crystal  space group  system  method  result
Ag8Mn7ThF48  P-1  -  r2SCAN+U  shear modulus 12 GPa; Young's modulus 32 GPa
TaMoN2  P63/mmc  (10-12) facet  r²SCAN  work function 4.11 eV
Zr2Ta4C5  C2/m  -  r²SCAN  volume 12.6 Å³ per atom
yttrium oxycyanamide  P-3m1  -  r²SCAN  hole self-trapping energy 0.31 eV; depth of the self-trapped hole's level 1.04 eV